- amorphous In-Ga-Zn-O (In:Ga:Zn = 1:2:1), O vacancy (charge +1; the missing O was bonded to 1 In, 1 Ga and 1 Zn; nearest metals In at 1.9 Å, Zn at 2.0 Å, Ga at 2.6 Å, Ga at 3.7 Å and Ga at 3.9 Å): DFT-HSE06 (remark: not checked against measurements; a learned potential made the glass) energy relative to the average of the states with one more and one fewer electron (positive means this form is never stable) 0.22 eV
- Ga-Zn-O in the amorphous phase (Ga:Zn at. ratio 1:1), O vacancy (charge +1; the missing O was bonded to 1 Ga and 2 Zn; nearest metals Ga at 1.6 Å, Zn at 1.8 Å, Zn at 2.3 Å, Ga at 3.1 Å and Ga at 3.5 Å): DFT-HSE06 (remark: not checked against measurements; a learned potential made the glass) energy relative to the average of the states with one more and one fewer electron (positive means this form is never stable) 0.53 eV
- Ga-Zn-O in the amorphous phase (Ga:Zn at. ratio 1:5), O vacancy (charge +1; the missing O was bonded to 4 Zn; nearest metals Zn at 2.0 Å, Zn at 2.0 Å, Zn at 2.1 Å, Zn at 2.2 Å and Zn at 2.8 Å): DFT-HSE06 (remark: not checked against measurements; a learned potential made the glass; it may ionize in a larger cell) energy relative to the average of the states with one more and one fewer electron (positive means this form is never stable) 0.32 eV
- InGaZnO4 in a low-density amorphous state at 5.53 g/cm³, O vacancy (charge +1; the missing O was bonded to 3 In and 1 Ga; nearest metals In at 1.7 Å, Ga at 2.0 Å, In at 2.5 Å, In at 2.5 Å and Zn at 3.3 Å): DFT-HSE06 (remark: not checked against measurements; a learned potential made the glass) energy relative to the average of the states with one more and one fewer electron (positive means this form is never stable) 0.67 eV
- amorphous Ga2O3, O vacancy (charge +1; the missing O was bonded to 2 Ga; nearest metals Ga at 1.8 Å, Ga at 1.9 Å, Ga at 2.6 Å, Ga at 3.6 Å and Ga at 3.6 Å): DFT-HSE06 (remark: not checked against measurements; a learned potential made the glass; the structure isn't a minimum in HSE06) energy relative to the average of the states with one more and one fewer electron (positive means this form is never stable) 1.33 eV
- Ga-Zn-O in the amorphous phase (Ga:Zn at. ratio 2:1), O vacancy holding one H (charge 0; as H on metal; the missing O was bonded to 2 Ga and 1 Zn; nearest metals Zn at 1.9 Å, Ga at 2.0 Å, Ga at 2.5 Å, Ga at 2.7 Å and Ga at 3.2 Å): DFT-HSE06 (remark: not checked against measurements; a learned potential made the glass) energy relative to the average of the states with one more and one fewer electron (positive means this form is never stable) 1.29 eV
- amorphous In-Ga-Zn-O (In:Ga:Zn = 1:3:6), O vacancy (charge +1; the missing O was bonded to 1 Ga and 2 Zn; nearest metals Zn at 1.8 Å, Ga at 1.8 Å, Ga at 2.8 Å, Zn at 2.9 Å and Zn at 3.4 Å): DFT-HSE06 (remark: not checked against measurements; a learned potential made the glass; it may ionize in a larger cell) energy relative to the average of the states with one more and one fewer electron (positive means this form is never stable) 0.87 eV
- amorphous In-Ga-Zn oxide (In:Ga:Zn = 1:4:1), O vacancy (charge +1; the missing O was bonded to 1 In and 3 Ga; nearest metals Ga at 1.8 Å, Ga at 2.1 Å, Ga at 2.5 Å, In at 2.5 Å and Ga at 3.2 Å): DFT-HSE06 (remark: not checked against measurements; a learned potential made the glass) energy relative to the average of the states with one more and one fewer electron (positive means this form is never stable) 0.48 eV
- amorphous In-Ga-Zn oxide (In:Ga:Zn = 1:1:2), O vacancy (charge +1; the missing O was bonded to 1 In, 1 Ga and 2 Zn; nearest metals Zn at 1.8 Å, Ga at 1.9 Å, In at 2.2 Å, Zn at 2.4 Å and In at 3.4 Å): DFT-HSE06 (remark: not checked against measurements; a learned potential made the glass; it may ionize in a larger cell) energy relative to the average of the states with one more and one fewer electron (positive means this form is never stable) 0.58 eV
- In-Ga-O in the amorphous phase (In:Ga at. ratio 1:5), O vacancy holding one H (charge 0; as H on metal; the missing O was bonded to 1 In and 2 Ga; nearest metals Ga at 1.8 Å, Ga at 2.0 Å, In at 2.1 Å, Ga at 3.6 Å and Ga at 3.6 Å): DFT-HSE06 (remark: not checked against measurements; a learned potential made the glass; it may ionize in a larger cell) energy relative to the average of the states with one more and one fewer electron (positive means this form is never stable) 0.28 eV
- amorphous In-Ga-Zn-O (In:Ga:Zn = 4:1:1), O vacancy holding one H (charge 0; as H on metal; the missing O was bonded to 2 In, 1 Ga and 1 Zn; nearest metals Zn at 2.0 Å, In at 2.3 Å, In at 2.3 Å, Ga at 2.3 Å and Ga at 3.3 Å): DFT-HSE06 (remark: not checked against measurements; a learned potential made the glass; it may ionize in a larger cell) energy relative to the average of the states with one more and one fewer electron (positive means this form is never stable) 0.53 eV
- amorphous In-Ga-Zn oxide (In:Ga:Zn = 5:1:6), O vacancy holding two H (charge +1; as two H on metals; the missing O was bonded to 2 In and 1 Ga; nearest metals Ga at 1.7 Å, In at 2.1 Å, Zn at 3.1 Å, In at 3.3 Å and Zn at 3.3 Å): DFT-HSE06 (remark: not checked against measurements; a learned potential made the glass; the structure isn't a minimum in HSE06) energy relative to the average of the states with one more and one fewer electron (positive means this form is never stable) 1.75 eV
- amorphous In-Ga-Zn-O (In:Ga:Zn = 2:1:3), O vacancy (charge +1; the missing O was bonded to 2 In, 1 Ga and 1 Zn; nearest metals Ga at 1.8 Å, In at 2.3 Å, In at 2.4 Å, Zn at 2.5 Å and Ga at 3.2 Å): DFT-HSE06 (remark: not checked against measurements; a learned potential made the glass; it may ionize in a larger cell) energy relative to the average of the states with one more and one fewer electron (positive means this form is never stable) 0.91 eV
- amorphous In-Ga-Zn-O (In:Ga:Zn = 10:1:1), O vacancy (charge +1; the missing O was bonded to 4 In; nearest metals In at 2.2 Å, In at 2.3 Å, In at 2.4 Å and In at 2.7 Å): DFT-HSE06 (remark: not checked against measurements; a learned potential made the glass; it may ionize in a larger cell) energy relative to the average of the states with one more and one fewer electron (positive means this form is never stable) 1.09 eV
- Ga-Zn-O in the amorphous phase (Ga:Zn at. ratio 5:1), O vacancy holding two H (charge +1; as two H on metals; the missing O was bonded to 2 Ga and 2 Zn; nearest metals Ga at 2.0 Å, Zn at 2.0 Å, Zn at 2.3 Å, Ga at 2.4 Å and Ga at 3.3 Å): DFT-HSE06 (remark: not checked against measurements; a learned potential made the glass) energy relative to the average of the states with one more and one fewer electron (positive means this form is never stable) 2.38 eV
- amorphous In-Ga oxide (In:Ga = 3:1), O vacancy (charge +1; the missing O was bonded to 3 In; nearest metals In at 2.1 Å, In at 2.3 Å, In at 2.4 Å, In at 2.8 Å and Ga at 3.7 Å): DFT-HSE06 (remark: not checked against measurements; a learned potential made the glass; it may ionize in a larger cell) energy relative to the average of the states with one more and one fewer electron (positive means this form is never stable) 0.28 eV
- amorphous In-Ga-Zn-O (In:Ga:Zn = 3:1:1), O vacancy (charge +1; the missing O was bonded to 1 In and 3 Zn; nearest metals In at 2.1 Å, Zn at 2.2 Å, Zn at 2.5 Å, Zn at 2.7 Å and Zn at 3.3 Å): DFT-HSE06 (remark: not checked against measurements; a learned potential made the glass; it may ionize in a larger cell) energy relative to the average of the states with one more and one fewer electron (positive means this form is never stable) 0.22 eV
- amorphous In-Ga-Zn oxide (In:Ga:Zn = 2:3:1), O vacancy (charge +1; the missing O was bonded to 2 In, 1 Ga and 1 Zn; nearest metals Zn at 1.6 Å, In at 1.9 Å, In at 2.4 Å, Ga at 2.6 Å and Ga at 3.7 Å): DFT-HSE06 (remark: not checked against measurements; a learned potential made the glass; it may ionize in a larger cell) energy relative to the average of the states with one more and one fewer electron (positive means this form is never stable) 0.21 eV
- In-Ga-O in the amorphous phase (In:Ga at. ratio 1:1), O vacancy (charge +1; the missing O was bonded to 1 In and 2 Ga; nearest metals Ga at 1.9 Å, Ga at 2.0 Å, In at 2.5 Å, In at 2.9 Å and Ga at 3.2 Å): DFT-HSE06 (remark: not checked against measurements; a learned potential made the glass; it may ionize in a larger cell) energy relative to the average of the states with one more and one fewer electron (positive means this form is never stable) 1.10 eV
- amorphous In-Ga-Zn oxide (In:Ga:Zn = 1:3:2), O vacancy (charge +1; the missing O was bonded to 1 In, 1 Ga and 1 Zn; nearest metals In at 2.3 Å, Zn at 2.3 Å, Ga at 2.6 Å, Zn at 3.2 Å and Ga at 3.6 Å): DFT-HSE06 (remark: not checked against measurements; a learned potential made the glass; it may ionize in a larger cell) energy relative to the average of the states with one more and one fewer electron (positive means this form is never stable) 0.51 eV